Calculated properties

We ran harmonic transition-state theory on RPBE//rev-vdW-DF2 on the reaction Ir(C2H4)2(acac)* → Ir(CH3C(O)CC(CH3)O)(C2H4)2* + H* on Ir(211) precovered with 2.2 B per nm² (1.82 nm² cell, acac: acetylacetonate) (remark: it may split as it lands; may be too fast, as any rise to the separated fragments isn't counted) and found that its log10 of the forward rate constant in s⁻¹ (200 °C) is 6.2, its log10 of the forward rate constant in s⁻¹ (300 °C) is 7.4 and its log10 of the forward rate constant in s⁻¹ (400 °C) is 8.2.
We ran harmonic transition-state theory on RPBE//rev-vdW-DF2 on the reaction Rh(MeCp)(chd)* → Rh(chd)* + (MeCp)* on Rh(111) precovered with 7.6 O per nm² (1.57 nm² cell, chd: 1,3-cyclohexadiene) (remark: includes a transfer of charge that depends on the cell, and is probably overstated; the layer has a lower arrangement that the search missed; the search may have missed a lower arrangement of the layer; may be too fast, as any rise to the separated fragments isn't counted) and found that its log10 of the forward rate constant in s⁻¹ (200 °C) is -5.8, its log10 of the forward rate constant in s⁻¹ (300 °C) is -2.5 and its log10 of the forward rate constant in s⁻¹ (400 °C) is -0.2.